ωB97M-V/SMD//B3LYP-D4 predicts that the aqueous cleavage of the Si-Si bond of Si(SiH3)F2-SiH3 (a cluster model of silicon) by HF with HCl (3 further explicit waters, etchant at 1 mol/L, its parts already together, associative path) (remark: this method missed its lab check; the change with temperature is unreliable) has a maximum Gibbs energy rise from the reactants or any minimum to a later transition state at 80 °C of 114.8 kJ/mol and a log10(k<sub>Eyring</sub>/s⁻¹) per bond at 80 °C with 1 mol/L pre-associated etchant of -4.1.

r²SCAN with semicore states gives a Zn atom (bonded to 4 O at 1.93 to 2.05 Å) in low-density non-crystalline InGaZnO<sub>4</sub> (mass density 4.75 g/cm³) (defect-free, melt-quenched sample 1) (remark: such values missed their lab check; a learned potential made the glass) a ⁶⁷Zn quadrupolar coupling constant C_Q of -16.2 MHz.

DD-RSH-CAM gives Li<sub>i</sub> in zirconium oxide (ZrO<sub>2</sub>) (Pca2<sub>1</sub>) (remark: this charge state isn't settled) a d<sub>NN</sub>(Li–O) at q = -1 of 1.82 Å.

scalar-relativistic CCSD(T) predicts that a free pair of neutral strontium and yttrium atoms (lowest state found, E(AB) − E(A) − E(B)) (remark: not checked against measurements) has an interaction energy at a separation of 0.3 Å of 9327.8 eV, an interaction energy at a separation of 0.35 Å of 6219.8 eV, an interaction energy at a separation of 0.6 Å of 1245.8 eV, an interaction energy at a separation of 0.7 Å of 742.5 eV, an interaction energy at a separation of 0.8 Å of 473.7 eV and an interaction energy at a separation of 0.9 Å of 312.6 eV.